DFT results

crystal, symmetry, system, method, remark, result
AuRhNb, "I4mm, no. 107", -, DFT (LDA), -, density of states within about 0.2 eV of the Fermi level 0.649 states/eV per atom; mean Fermi velocity 3.466 10⁵ m/s
Al5IrFe4 (110) surface, "P4/mmm, no. 123", 8.2-Å-thick slab, hybrid DFT (HSE06), -, density of states within about 0.2 eV of the Fermi level 0.163 states/eV per atom; spin polarisation near the Fermi level 24.70 %; largest spin moment on one atom 3.011 μB
HfTa2N, P4/nmm, -, hybrid DFT (HSE06), -, density of states within about 0.2 eV of the Fermi level 0.441 states/eV per atom
SnAu3Pd4 (100) surface, "I4/mmm, no. 139", 6.3-Å-thick slab, DFT (r2SCAN), -, density of states within about 0.2 eV of the Fermi level 0.324 states/eV per atom
TiPd2Sn, I4/mmm, "(100) surface, 6.4 Å film", r2SCAN+D3(BJ)-ATM, -, density of states within about 0.2 eV of the Fermi level 0.997 states/eV per atom
InRuSc, -, "(10-10)-oriented film, thickness: approx. 11 Å, indexing: ordered cell", hybrid DFT (HSE06), -, density of states within about 0.2 eV of the Fermi level 0.537 states/eV per atom
Pt3Mg5 (101) surface, "I4/mcm, no. 140", 11.7-Å-thick slab, DFT (LDA), doubtful, density of states within about 0.2 eV of the Fermi level 0.412 states/eV per atom
SnCuRhMg, "F-43m, no. 216", -, DFT (r2SCAN), -, density of states within about 0.2 eV of the Fermi level 0.386 states/eV per atom; mean Fermi velocity 8.405 10⁵ m/s
BiRuPb2O6 (001) surface, "P21/c, no. 14", 8.3-Å-thick slab, DFT-PBEsol, not the ground state, density of states within about 0.2 eV of the Fermi level 0.259 states/eV per atom; spin polarisation near the Fermi level 28.18 %; largest spin moment on one atom 1.289 μB
As3Se4, "R-3m, no. 166", "2D form, 2-layer-thick film", DFT (LDA), doubtful, density of states within about 0.2 eV of the Fermi level 0.379 states/eV per atom
V4C3, R-3m, -, hybrid DFT (HSE06), -, density of states within about 0.2 eV of the Fermi level 0.345 states/eV per atom
AlZnSc2 (110) surface, "P4/mmm, no. 123", 4.7-Å-thick slab, DFT (r2SCAN), -, density of states within about 0.2 eV of the Fermi level 1.233 states/eV per atom
NiCr4V5 (101) surface, "P4/mmm, no. 123", 8.5-Å-thick slab, HISS, -, density of states within about 0.2 eV of the Fermi level 0.489 states/eV per atom
W3Nb (110) surface, "Fm-3m, no. 225", 9.0-Å-thick slab, r2SCAN+SOC, -, density of states within about 0.2 eV of the Fermi level 0.635 states/eV per atom
Ni4Ti (110) surface, "I4/m, no. 87", 11.9-Å-thick slab, DFT-PBEsol, -, density of states within about 0.2 eV of the Fermi level 1.186 states/eV per atom
CoRuZrHf (110) surface, "F-43m, no. 216", 4.5-Å-thick slab, DFT (LDA), -, density of states within about 0.2 eV of the Fermi level 0.850 states/eV per atom; largest spin moment on one atom 0.000 μB
Ga2Pt2SrBa, "P-3m1, no. 164", -, DFT (r2SCAN), -, density of states within about 0.2 eV of the Fermi level 0.529 states/eV per atom
Ni2WTi3 (110) surface, "P4/mmm, no. 123", 4.4-Å-thick slab, DFT (r2SCAN), doubtful, density of states within about 0.2 eV of the Fermi level 1.215 states/eV per atom
Zr2O (001) surface, "P42/mnm, no. 136", 4.9-Å-thick slab, DFT-PBEsol, -, density of states within about 0.2 eV of the Fermi level 0.750 states/eV per atom
ZrAg4, -, "(001) film, about 14 Å thick ({110} on the underlying cubic axes), with Au for the outermost Ag", hybrid DFT (HSE06), -, density of states within about 0.2 eV of the Fermi level 0.388 states/eV per atom
MoTa2N3 (010) surface, "Pmc21, no. 26", 8.9-Å-thick slab, DFT-PBEsol, -, density of states within about 0.2 eV of the Fermi level 0.566 states/eV per atom
Al4Ni3Pt (100) surface, "I4/mmm, no. 139", 6.2-Å-thick slab, BEEF-vdW, doubtful, density of states within about 0.2 eV of the Fermi level 0.447 states/eV per atom
ZrTiSe2Te2, P2/m, "sheet, 3 layers", DFT (LDA), -, density of states within about 0.2 eV of the Fermi level 0.298 states/eV per atom
Pt4La3Ge2 (010) surface, "C2/m, no. 12", 4.3-Å-thick slab, DFT (r2SCAN), -, density of states within about 0.2 eV of the Fermi level 0.645 states/eV per atom
NiZr2P2 (11-20) surface, "P63/mmc, no. 194", 5.6-Å-thick slab, N12, -, density of states within about 0.2 eV of the Fermi level 0.550 states/eV per atom
SrCuSn2, -, "(001) film, about 9 Å thick, with Pb for the outermost Sn", DFT-PBEsol, -, density of states within about 0.2 eV of the Fermi level 0.488 states/eV per atom
Al2RhRu2Nb (110) surface, "P4mm, no. 99", 8.6-Å-thick slab, hybrid DFT (HSE06), -, density of states within about 0.2 eV of the Fermi level 0.410 states/eV per atom
AlCuPtTi (110) surface, "F-43m, no. 216", 8.6-Å-thick slab, optB88-vdW, -, density of states within about 0.2 eV of the Fermi level 0.622 states/eV per atom
SnGaHf4N2, "P-6m2, no. 187", -, r2SCAN+SOC, -, density of states within about 0.2 eV of the Fermi level 0.374 states/eV per atom
Co3Ru5 (11-20) surface, "P3m1, no. 156", 4.0-Å-thick slab, hybrid DFT (HSE06), "doubtful: the cells may be in different spin or electronic states, so their differences needn't come from the stated change", density of states within about 0.2 eV of the Fermi level 0.389 states/eV per atom; spin polarisation near the Fermi level 9.74 %; largest spin moment on one atom 2.324 μB
PdAu2Sn6, -, "(100) film, about 10 Å thick (on the ordered crystal's own axes)", hybrid DFT (HSE06), doubtful, density of states within about 0.2 eV of the Fermi level 0.437 states/eV per atom
GaAu2Sb (110) surface, "I-42d, no. 122", 8.0-Å-thick slab, DFT (LDA), -, density of states within about 0.2 eV of the Fermi level 0.440 states/eV per atom